When a Si_Sn center in rutile tin dioxide [P42/mnm, no. 136] (charge +1, spin 1/2, about C2v symmetry, nucleus: Sn with 6 O at 2.06 to 2.09 Å, 4.87 Å from the atom with the most spin, mean of 4 alike) is calculated with HSE06 (remark: the isotropic part lacks core polarization), the isotropic ¹¹⁹Sn hyperfine coupling constant A_iso is 10.2 MHz and the axial hyperfine parameter b(¹¹⁹Sn) in A∥ = a + 2b is -0.57 MHz.